DFT results

Within DFT (r2SCAN), an In atom (bonded to 4 O; 2.65 Å from the defect) at an O vacancy (charge 0; the missing O was bonded to 3 In; nearest metals In at 1.7 Å, In at 2.0 Å, In at 2.6 Å, In at 3.8 Å and In at 3.8 Å) in glassy In2O3 (remark: such values missed their lab check, which had only other elements; a learned potential made the glass; it may ionize in a larger cell) is found to have a quadrupole coupling C_Q of ¹¹⁵In of 400 MHz and a field-gradient asymmetry η of 0.55.

Within ωB97X-D3(BJ), gaseous Ti(OH)3⁻ (singlet, anion of: trihydroxotitanium) is found to have a zero-point energy of 0.945 eV, a lowest harmonic wavenumber of 87 cm-1 and a highest harmonic wavenumber of 3828 cm-1.

Within PBE0-D3(BJ), gaseous WCl5(NEtMe) is found to have a shortest W-Cl distance (centre to ligand) of 2.300 Å, a longest W-Cl distance (centre to ligand) of 2.323 Å, a W-N distance (centre to ligand) of 1.932 Å, an intrinsic atomic orbital charge on the central W of 1.40 e and a Bader charge on the central W of 2.61 e.

single-atom B adsorbate on the mixed Al+Sc termination of Al3Sc(111) was studied in rev-vdW-DF2 (remark: the surface itself rearranges; an adsorbed atom has sunk below the surface), where its net Bader charge on the adsorbate equals -2.52 e, its work function change on adsorption (one adsorbate per 1.16 nm²) equals 0.01 eV and its highest harmonic wavenumber of the adsorbate equals 525 cm-1.

The Te(Si) defect in Si (charge 0, atom: Si with 3 Si at 2.34 Å and 1 Te at 2.64 Å, 2.6 Å from the defect) was studied in r2SCAN ΔSCF (remark: such values missed their lab check; one k-point can split like atoms by about 0.3 eV; the frozen core may make Si's shifts 10 to 20% too large; less sure, as charge may have moved towards the hole), where its core-level Si 2p binding-energy shift (relative to the perfect crystal) equals 0.28 eV and its final-state (screening) part of the Si 2p shift (relative to the perfect crystal) equals -0.39 eV.

Within r2SCAN+rVV10, an atomic H adsorbate on Ge(111) capped with one Cl per top Ge atom (adsorbate surface density 0.80 × 10¹⁸ m⁻²) (remark: distant slab atoms move, so it may depend on the cell's size; at best metastable, as a reacted form is lower in r2SCAN+rVV10) is found to have a shortest bond from adsorbate H to surface Ge of 1.54 Å.

Within r2SCAN+rVV10, initially bare Al(110), after adsorbing 4.4 O per nm² (0.90 nm² cell) (remark: a rebuilt layer, which a real surface needn't reach) is found to have a mean Bader charge before the modification (surface Al bonded to 1 O of the added atoms) of 0.00 e, a mean Bader charge after the modification (surface Al bonded to 1 O of the added atoms) of 0.50 e, a mean length of the intact back bonds to Al before the modification (surface Al bonded to 1 O of the added atoms) of 2.810 Å and a mean length of the intact back bonds to Al after the modification (surface Al bonded to 1 O of the added atoms) of 2.856 Å.

gaseous c-C2H4O⁻ (doublet, rearranged, anion of: ethylene oxide) was studied in ωB97X-D3(BJ) (remark: the ion is at best metastable), where its shortest C-H distance equals 1.091 Å, its C-C distance equals 1.511 Å and its shortest C-O distance equals 1.361 Å.

the gas-phase reaction CH3CH2CH2CH2CH3 → CH3CH2CH2CH2 + CH3 was studied in a collision-limit estimate on CCSD(T)//PBE0-D3(BJ) with Lindemann falloff (remark: not checked against measurements), where its log10 of an upper bound on the rate constant in s⁻¹ (300 °C, in 100 Pa of N2) equals -14.1.

SiICH3* → CH3* + SiI* on Si-terminated TaSi2(10-12) was studied in optB88-vdW//rev-vdW-DF2 (remark: the same calculation in rev-vdW-DF2 missed its lab check; the surface itself rearranges), where its activation barrier from the adsorbed reactant equals 0.90 eV.

the gas-phase dissociative ionization e⁻ + TaCl2(OEt) → TaCl(OEt)⁺ + Cl + 2 e⁻ was studied in B2GP-PLYP-D3(BJ)//ωB97X-D3(BJ) (remark: not checked against measurements; a ground state's spin is unsure), where its thermochemical threshold energy at 0 K equals 11.78 eV.

W on Ga's site in ZnInGaO4 in R3m (ordered model, charge +3, no free-carrier scattering, 1e20 defects/cm³) was studied in PBEsol (partly with r2SCAN force constants) + T-matrix and Boltzmann transport (remark: the same calculation in r2SCAN missed its lab check on dopants that give free carriers; the real, disordered material conducts heat much less well), where its mean phonon-defect scattering rate from the mass change alone (0.5 THz) equals 0.017 ns⁻¹, its mean phonon-defect scattering rate from the mass change alone (1 THz) equals 0.30 ns⁻¹, its mean phonon-defect scattering rate from the mass change alone (1.5 THz) equals 2.0 ns⁻¹, its mean phonon-defect scattering rate from the mass change alone (2 THz) equals 8.4 ns⁻¹, its mean phonon-defect scattering rate from the mass change alone (3 THz) equals 24 ns⁻¹ and its mean phonon-defect scattering rate from the mass change alone (4 THz) equals 40 ns⁻¹.

tetragonal (P42/nmc) ZrO2 with Ca on 3.12% of the cation sites and compensating vacancies on 1.56% of the O sites (clamped to the polar phase's (111) plane at -3% biaxial strain, in its own lowest orientation, one quasi-random Zr31CaO63 cell) was studied in r2SCAN+rVV10 (remark: the tetragonal cell is distorted, and is tetragonal only on average), where its effective coordination number of Ca equals 6.7, its mean bond length of Ca equals 2.324 Å, its effective coordination number of Zr equals 6.3, its mean bond length of Zr equals 2.133 Å, its effective coordination number of O equals 3.2 and its mean bond length of O equals 2.138 Å.

Within transition-state theory on ωB97M-V//r2SCAN+rVV10, dicarbonyl(methylcyclopentadienyl)(nitrosyl)molybdenum adsorbed on amorphous SiO2 with 4.1×10¹⁴ OH/cm² (A = 1.45 nm² per cell) (remark: not checked against measurements; one patch of a glass that a learned potential made; the slab has a lower form) is found to have a Arrhenius activation energy of molecular desorption (250 °C) of 1.24 eV, a log10 of the rate constant of molecular desorption in s⁻¹ (150 °C) of 4.5, a log10 of the rate constant of molecular desorption in s⁻¹ (250 °C) of 7.3, a log10 of the rate constant of molecular desorption in s⁻¹ (350 °C) of 9.2 and a log10 of the rate constant of molecular desorption in s⁻¹ (450 °C) of 10.6.

An O atom (neighbours Ga at 1.84 Å (which has 4 O), Zn at 1.91 Å (4 O), Zn at 1.94 Å (4 O)) in amorphous In-Ga-Zn oxide (In:Ga:Zn = 1:1:4) (defect-free, quenched sample 4, 1 eV broadening, energy scale calibrated to ZnO's measured peak) was studied in LAK with a full core hole on r2SCAN geometries (remark: not checked against measurements; a learned potential made the glass), where its peak cross-section of the O K-edge absorption (1st of 2 peaks) equals 0.89 Mb and its peak cross-section of the O K-edge absorption (2nd of 2 peaks) equals 1.21 Mb.

the gas-phase reaction Hf(NMe2)3(acac) → Hf(NMe2)2(acac) + NMe2 (acac: acetylacetonato) was studied in ωB97M(2)//PBE0-D3(BJ) (remark: not checked against measurements), where its bond dissociation enthalpy at 298 K equals 326.9 kJ/mol.

the gas-phase electron-impact dissociative ionization e + IrO2I → IrO2⁺ + I + 2e was studied in B2GP-PLYP-D3(BJ)//ωB97X-D3(BJ) (remark: not checked against measurements; includes a large, rough spin-orbit shift), where its thermochemical threshold energy at 0 K equals 12.96 eV.

A surface Rh atom (bonded to 9 Rh, and to C and Co of the adsorbate; 0.2 Å above the adsorbate-free surface's top heavy atom; one of 2 alike) beside reacted Co(CO)3(NO) (split into C2CoNO3 (on Rh) and CO (on Rh)) on bare Rh(111) (coverage 1.01 per nm²) was studied in RPBE ΔSCF on r2SCAN+rVV10 geometries (remark: its lab check passed, but had no case like this; other products may be lower), where its core-level Rh 3d5/2 binding energy (from the Fermi level, calibrated to one measured line) equals 307.36 eV and its core-level Rh 3d5/2 binding-energy shift (relative to the substrate's own line) equals 0.14 eV.

Within optB88-vdW//r2SCAN+rVV10, dichlorodimethylsilane adsorbed on amorphous Si3N4 with 4.3 NH2 and 4.3 NH per nm² (1.16 nm² cell) (remark: not checked against measurements; one patch of a glass that a learned potential made; the slab has a lower form) is found to have a molecular adsorption energy (negative if bound) of -0.68 eV.

an adlayer of EtCp on Ni-terminated δ-Ni2Si(100) (axes b < a < c) (in-plane cell area 1.05 nm²) was studied in RPBE//rev-vdW-DF2 (remark: not checked against measurements), where its mean formation energy per adsorbate (1.0 per nm², against CH4(g) and H2(g)) equals 7.61 eV, its mean formation energy per adsorbate (1.9 per nm², against CH4(g) and H2(g)) equals 7.82 eV, its mean formation energy per adsorbate (2.9 per nm², against CH4(g) and H2(g)) equals 8.38 eV, its mean formation energy per adsorbate (3.8 per nm², against CH4(g) and H2(g)) equals 8.70 eV and its mean formation energy per adsorbate (4.8 per nm², against CH4(g) and H2(g)) equals 9.19 eV.

Within r2SCAN+rVV10//PBE0-D3(BJ), the gas-phase reaction Al(N(CH3)2)2I → AlH(N(CH3)2)I + CH3NCH2 (remark: the same calculation in ωB97M-V missed its lab check on main-group barriers; the saddle lies below the separated products) is found to have an activation enthalpy at 298 K (one step) of 156.8 kJ/mol.

SiBr2Cl2_ad → SiBrCl2_ad + Br_ad on TiSi2(021) (C49 phase, Si termination, axes b > c > a) was studied in optB88-vdW//rev-vdW-DF2 (remark: the same calculation in rev-vdW-DF2 missed its lab check; the saddle is mainly another motion than the bond's breaking), where its activation barrier from the adsorbed reactant equals 0.52 eV and its energy of the transition state relative to the gas-phase reactant equals 0.00 eV.

Within DD-r2SCAN, the Lu(Hf) defect in monoclinic HfO2 in P2_1/c, monoclinic (total spin moment of 1 μB in the 0 charge state and 0 μB in the -1 charge state) (remark: the same atoms are lower as another defect; such values missed their lab check) is found to have an effective phonon energy (charge 0, along the 0/-1 configuration coordinate) of 27 meV, a relaxation energy (charge -1, from the geometry of charge 0) of 1.33 eV, a Huang Rhys factor (charge -1, from the geometry of charge 0) of 39, an effective phonon energy (charge -1, along the 0/-1 configuration coordinate) of 29 meV and an emission width at 0 K (electron capture at charge 0) of 0.54 eV.

layered hexagonal (held flat) ZnO with Na on 16.7% of the cation sites and Al on 16.7% of the cation sites (stress-free, one quasi-random Zn32Na8Al8O48 cell) was studied in HSE06 on r2SCAN+rVV10 geometries (remark: not checked against measurements), where its highest filled level relative to the wurtzite phase's (aligned at the anions) equals -0.27 eV and its lowest empty level relative to the wurtzite phase's (aligned at the anions) equals 0.10 eV.